Calculated properties

When the (100) orthorhombic ordered Hg0.5Zn0.5Se surface (space group Pna21, No. 33) (14.3 Å thick) is calculated with DFT-r2SCAN, the IP is 5.73 eV.
When the point defect V(Cs) (q = 0) in tetragonal Cs2ReFBr5 (space group I4mm, No. 107) (vs. pure elements, 36 atoms/cell) is calculated with mBEEF (remark: not the ground state; doubtful: it includes the strain energy of another functional's geometry), the energy of formation is 4.60 eV.